First-principles data

Crystal & System & Theory & In(central)–O(leaving) Wiberg index & Partial charge on the central In from IAO population analysis [e] & IAO partial charge of the leaving oxygen atom [e] & Wiberg index for the partially formed In-O bond \\
\hline
the second transition state in the aqueous cleavage of the In-O bond of In(OH)2(H2O)-OIn(OH)2(H2O) (a cluster model of In2O3) by acetic acid & 3 further explicit waters, etchant at 1 mol/L, a path on which the metal first binds the new group; at this point: In-O forms & ωB97M-V/SMD//B3LYP-D4 & 0.42 & 1.53 & -0.90 & 0.16 \\